crystal; case; method; remark; ³¹P Fermi contact hyperfine constant [MHz]; axial hyperfine parameter b of phosphorus-31 (with A∥ = a + 2b) [MHz]
gallium phosphide; Ga_{P}, charge 0, spin 1, about C3v symmetry, nucleus: P with 4 Ga at 2.33 to 2.36 Å, 4.0 Å from the atom with the most spin, mean of 3 alike; PBEsol on HSE06 geometries; "the ground state is unsure; the isotropic part lacks core polarization; in a test radical the isotropic part was over 25% off the all-electron value"; 6.86; 4.55
indium phosphide; Mn_{In}, charge -1, spin 5/2, about Td symmetry, nucleus: P with 1 Mn at 2.48 Å and 3 In at 2.54 Å, 2.48 Å from the atom with the most spin, mean of 4 alike; r2SCAN on HSE06 geometries; the isotropic part lacks core polarization; 9.02; 0.47